Co2PoI5 (P1) by r²SCAN+rVV10 => magnetization M 0.00 Bohr magnetons per atom
tetragonal La$_2$Au$_2$Cd (P4/mbm, tetragonal) by r2SCAN => ΔH$_f$ -0.81 eV per atom